Simulation summary

According to HSE06//r²SCAN+rVV10, the reaction H2O(g) → O(surface) + H2(g) on 4H-SiC(000-1) slab whose top C atoms each carry one H, after adsorbing 12.2 O per nm² (0.98 nm² supercell) (remark: r2SCAN+rVV10 missed its lab check on metals; a rebuilt layer, which a real surface needn't reach; on the hexagonally stacked one of this polytype's two terraces) has a cumulative average reaction energy up to this coverage, starting from zero of -0.41 eV.
At the RPBE//r²SCAN+rVV10 level, the reaction Cl(g) → Cl(surface) on In0.5Ga0.5As(110) surface carrying 4.1 adsorbed chlorine atoms per nm², with no adsorbates beforehand (1.46 nm² supercell) (remark: r2SCAN+rVV10 missed its lab check on metals; a rebuilt layer, which a real surface needn't reach; the alloy is an ordered stand-in) shows a cumulative average reaction energy up to this coverage, starting from zero of -2.75 eV.
According to r²SCAN+rVV10, the reaction H2O(g) → O(surface) + H2(g) on initially bare Rh(111), after adsorbing 16.1 O per nm² (0.75 nm² cell) (remark: this method missed its lab check; r2SCAN+rVV10's magnetism here may be an artefact) has a cumulative average reaction energy up to this coverage, starting from zero of 0.98 eV.
At the r²SCAN+rVV10 level, the reaction 1/2 O2(g) → O(surface) on initially bare Au(111), after adsorbing 10.3 O per nm² (0.87 nm² cell) (remark: this method missed its lab check; a rebuilt layer, which a real surface needn't reach) shows a cumulative average reaction energy up to this coverage, starting from zero of -0.18 eV and a coverage-averaged reaction energy, 6.9 nm⁻² → this coverage of -0.14 eV.
At the RPBE//r²SCAN+rVV10 level, the reaction O(surface) + 2 HF(g) → 2 F(surface) + H2O(g) on fluorinated TiO2 anatase (101) carrying 5.2 atop and 5.2 bridging F per square nanometre, after each of 5.2 O per square nanometre was replaced by 2 F (1.16 nm² supercell) (remark: not checked against measurements; a rebuilt layer, which a real surface needn't reach) shows a cumulative average reaction energy up to this coverage, starting from zero of -0.96 eV and a coverage-averaged reaction energy, 3.4 nm⁻² → this coverage of -1.38 eV.
At the RPBE//r²SCAN+rVV10 level, the reaction HBr(g) → HBr(surface, split or whole) on originally pristine β-phase Si3N4(10-10) surface that has adsorbed 6.8 HBr per square nanometer (1.32 nm² supercell) (remark: not checked against measurements; a rebuilt layer, which a real surface needn't reach) shows a cumulative average reaction energy up to this coverage, starting from zero of -1.98 eV and a coverage-averaged reaction energy, 4.5 nm⁻² → this coverage of 0.00 eV.
According to RPBE//r²SCAN+rVV10, the reaction O(surface) + 1/2 S2(g) → S(surface) + 1/2 O2(g) on rearranged form of bare monoclinic ZrO2(001), after replacing 5.6 O per nm² by S (1.07 nm² supercell) (remark: not checked against measurements; a rebuilt layer, which a real surface needn't reach) has a cumulative average reaction energy up to this coverage, starting from zero of 1.73 eV.
At the RPBE//r²SCAN+rVV10 level, the reaction Cl(surface) + HF(g) → F(surface) + HCl(g) on Ge(100)-(2×1), with one Cl on each dimer atom, after replacing 1.6 Cl per nm² by F (1.28 nm² cell) (remark: r2SCAN+rVV10 missed its lab check on metals) shows a cumulative average reaction energy up to this coverage, starting from zero of 0.25 eV and a coverage-averaged reaction energy, 0.8 nm⁻² → this coverage of 0.22 eV.
According to RPBE//r²SCAN+rVV10, the reaction S(g) → S(surface) on Al(100) + 9.4 S/nm² (adsorbed on the bare surface) (1.27 nm² supercell) (remark: r2SCAN+rVV10 missed its lab check; a rebuilt layer, which a real surface needn't reach) has a cumulative average reaction energy up to this coverage, starting from zero of -4.40 eV.
According to RPBE//r²SCAN+rVV10, the reaction HF(g) → HF(surface, split or whole) on rearranged form of fluorinated α-Al2O3(1-102), with terminal F and bridging F, after adsorbing 1.6 HF per nm² (1.22 nm² supercell) (remark: not checked against measurements; a rebuilt layer, which a real surface needn't reach) has a cumulative average reaction energy up to this coverage, starting from zero of -0.84 eV and a coverage-averaged reaction energy, 0.8 nm⁻² → this coverage of -2.30 eV.
According to r²SCAN+rVV10, the reaction 1/2 I2(g) → I(surface) on Ru(10-10) + 6.5 I/nm² (adsorbed on the bare surface) (0.92 nm² supercell) (remark: this method missed its lab check; its electronic state is in doubt; r2SCAN+rVV10's magnetism here may be an artefact) has a cumulative average reaction energy up to this coverage, starting from zero of -2.51 eV and a coverage-averaged reaction energy, 4.4 nm⁻² → this coverage of -2.19 eV.
At the HSE06//r²SCAN+rVV10 level, the reaction O(surface) + Br2(g) → 2 Br(surface) + 1/2 O2(g) on initially bare tetragonal SrTiO3(001), SrO-ended, after replacing 0.8 O per nm² by 2 Br each (1.21 nm² cell) (remark: not checked against measurements) shows a cumulative average reaction energy up to this coverage, starting from zero of -2.31 eV.
At the HSE06//r²SCAN+rVV10 level, the reaction HCl(g) → Cl(surface) + 1/2 H2(g) on GaN(10-10) surface carrying 12.2 adsorbed chlorine atoms per nm², with no adsorbates beforehand (0.99 nm² supercell) (remark: not checked against measurements; a rebuilt layer, which a real surface needn't reach) shows a cumulative average reaction energy up to this coverage, starting from zero of -0.24 eV.
At the RPBE//r²SCAN+rVV10 level, the reaction S(g) → S(surface) on Ir(100) + 6.8 S/nm² (adsorbed on the bare surface) (1.18 nm² supercell) (remark: r2SCAN+rVV10 missed its lab check) shows a cumulative average reaction energy up to this coverage, starting from zero of -5.12 eV.
At the rev-vdW-DF2//r²SCAN+rVV10 level, the reaction S(g) → S(surface) on Nb(110) + 9.8 S/nm² (adsorbed on the bare surface) (0.92 nm² supercell) (remark: r2SCAN+rVV10 missed its lab check; a rebuilt layer, which a real surface needn't reach) shows a cumulative average reaction energy up to this coverage, starting from zero of -5.98 eV.
At the r²SCAN+rVV10 level, the reaction O(surface) + Cl2(g) → 2 Cl(surface) + 1/2 O2(g) on initially bare (110) surface of rutile GeO2 after exchanging 0.9 oxygen atoms per square nanometer for 2 chlorine atoms apiece (1.07 nm² supercell) (remark: not checked against measurements; sensitive to the slab's thickness) shows a cumulative average reaction energy up to this coverage, starting from zero of -0.70 eV.